Simulation summary

crystal & symmetry & theory & shear modulus [GPa] & Young's modulus [GPa] \\
\hline
LaB2C2 & P4/mbm & r²SCAN & 120 & 292 \\